Computed values

## In(OH)₂⁻ + Cl dissociation channel of electron attachment to an isolated InCl(OH)₂ molecule
PBE0-D3(BJ)//ωB97X-D3(BJ) results
remark: not checked against measurements
thermochemical threshold energy at 0 K: 1.42 eV

## gas-phase electron-impact dissociative ionization e + CHF₂CH₂ → C₂H₃F⁺ + F + 2e, parent molecule: 2,2-difluoroethyl radical
PBE0-D3(BJ)//ωB97X-D3(BJ) results
remark: not checked against measurements
thermochemical threshold energy at 0 K: 12.42 eV

## gas-phase dissociative electron attachment e⁻ + TaCl5(SMe2) → TaCl4(SMe2) + Cl⁻
PBE0-D3(BJ)//ωB97X-D3(BJ) results
remark: not checked against measurements
thermochemical threshold energy at 0 K: 0.09 eV

## gas-phase electron-impact dissociative ionization Si(SH)₂ + e⁻ → SH⁺ + Si(SH) + 2e⁻
PBE0-D3(BJ)//ωB97X-D3(BJ) results
remark: not checked against measurements
thermochemical threshold energy at 0 K: 13.88 eV

## the gas-phase dissociative ionization e⁻ + SnMe3(O2CH) → SnMe2(O2CH) + CH3⁺ + 2 e⁻
r2SCAN-D4//ωB97X-D3(BJ) results
remark: not checked against measurements
thermochemical threshold energy at 0 K: 12.83 eV

## gas-phase electron-impact dissociative ionization e + WSF₃ → WSF₂⁺ + F + 2e
PBE0-D3(BJ)//ωB97X-D3(BJ) results
remark: not checked against measurements
thermochemical threshold energy at 0 K: 13.59 eV

## GeFCl⁻ + H dissociation channel of electron attachment to an isolated GeHFCl molecule
B2GP-PLYP-D3(BJ)//ωB97X-D3(BJ) results
remark: not checked against measurements
thermochemical threshold energy at 0 K: 0.01 eV

## the gas-phase dissociative ionization e⁻ + HfF3(OH) → HfF2(OH) + F⁺ + 2 e⁻
PBE0-D3(BJ)//ωB97X-D3(BJ) results
remark: not checked against measurements
thermochemical threshold energy at 0 K: 24.20 eV